Calculated properties

| Formula | Symmetry | System | Functional | W_ad on Mg(0001) (PBEsol) [J/m2] | PBEsol wetting ratio with Mg(0001) |
|---|---|---|---|---|---|
| ThNiAs2 | No. 129 | partner: Mg(0001), face: (1 1 0) | PBEsol | 2.03 | 1.612 |